PET-OMAD-S (machine-learned potential) run on HgO4W (C2/c) finished: energy per atom referenced to the I41/a structure = -41.77 meV per atom